Calculated properties

Crystal, Case, Functional, Remark, "ΔE_seg for the lowest-energy segregation site, bulk CoSi2 substitutional reference (negative = attractive) [eV]"
molybdenum substituted for silicon at the Σ11 (113)[1-10] symmetrical tilt grain boundary in fluorite-structured CoSi2, area per solute atom of 0.94 nm², r2SCAN meta-GGA, not checked against measurements, -0.27
Al substituting for Co at the coincidence interface of Si-terminated CoSi2(111) with β-Si3N4(0001), "one solute atom per 0.49 nm², matched at 4:1 surface cells, rotated by 0°, Si3N4 strained by -1.2% and -1.2%", r2SCAN meta-GGA, "not checked against measurements; an idealized interface, with no sites tried inside the Si3N4", -1.18